First-principles data

[DFT (LDA)] Al₂CdO₃S (R3̄m, #166) (remark: doubtful: it includes the strain energy of another functional's geometry): formation energy per atom = -2.16 eV per atom
[DFT (PBEsol)] ordered Ta₀.₅Nb₀.₅N (P6̄m2, #187): formation energy per atom = -1.32 eV per atom
[DFT (PBE)] Ag₂BaS₂ (P3̄m1, #164): formation energy per atom = -0.87 eV per atom
[DFT (r2SCAN)] Co₃Fe₈Mn₄Ni (I4mm, #107): formation energy per atom = -0.06 eV per atom